DFT results

r2SCAN with HSE06 band edges gives a La vacancy defect in hexagonal La₃CoWO₆S₃ in P6₃/m (remark: further charges may be stable) a zero phonon line (electron capture at charge -2) of 1.06 eV, a relaxation energy (electron capture at charge -2) of 0.38 eV, a mean phonon energy (electron capture at charge -2) of 36 meV, a lower bound on the Huang Rhys factor (electron capture at charge -2) of 10.7, a classical barrier to nonradiative capture (electron capture at charge -2) of 0.30 eV and an emission peak if radiative (electron capture at charge -2) of 0.68 eV.